Within r²SCAN, a phosphorus interstitial defect in w-AlN (net charge +5 e) (remark: its structure depends on the supercell's size) is found to have an interatomic separation r(P-N) for the 2 N atoms closest to P of 1.65 Å, a P–N stretching force constant for the 2 nearest N neighbors of 18.2 eV/Å², an interatomic distance r(P–N) to the 3rd closest N atom of 1.66 Å, a P–N stretching force constant for the 3rd nearest N atom of 17.1 eV/Å², a separation between phosphorus and its 4th closest neighboring nitrogen atom of 1.69 Å and a P–N stretching force constant for the 4th nearest N atom of 14.9 eV/Å².